Calculated properties

RhPt in P4/mmm
functional: r²SCAN
Rh 4d contribution to N(EF) in states per eV per Rh atom: 1.86
Pt 5d contribution to N(EF) in states per eV per Pt atom: 1.41